First-principles data

Compound  Space group  System  Theory  Result
SrHg  Pm-3m  -  r²SCAN  formation energy -0.6 eV/atom
tetragonal perovskite PTO  -  temperature: 300, carriers: holes, doping: 19  r²SCAN  holes' deformation potential 2.6 eV; electronic permittivity, as AMSET was given it 6.4
LiZn2Cl5  P21  -  r2SCAN+rVV10  static dielectric constant 5
thallium niobate  Pm-3m  -  HSE06  calculated least direct gap 0.76 eV; calculated band gap with spin-orbit coupling 0.72 eV
Li<sub>2</sub>B<sub>2</sub>O<sub>5</sub>  P2<sub>1</sub>2<sub>1</sub>2  -  r2SCAN+rVV10  magnetic moment 0.0 μB/atom
rhombohedral silver bismuth selenide  R-3m  -  r²SCAN  hole mass in the heaviest direction 0.323 mₑ; holes' distance to the next band at their edge 0.58 eV; complexity factor of the electrons 1.4
ThSi<sub>2</sub>As<sub>4</sub>  Cccm  -  HSE06  calculated band gap 0.2 eV
Nb<sub>2</sub>RhH<sub>2</sub>  I4/mmm  -  PBE  formation energy -0.3 eV/atom
HfOBr  P4/nmm  -  r2SCAN+rVV10  density 8.31 g/cm³; cohesive energy 5.96 eV/atom
Sr(PF<sub>6</sub>)F  P42<sub>1</sub>2  -  r²SCAN  formation energy -3.3 eV/atom
Pd<sub>2</sub>CuBe  Fm-3m  -  PBEsol  resistivity at 300 K 4 μΩ cm
Cs<sub>2</sub>BaH<sub>4</sub>  P4<sub>2</sub>/ncm  -  r2SCAN+rVV10  calculated least direct gap 2.75 eV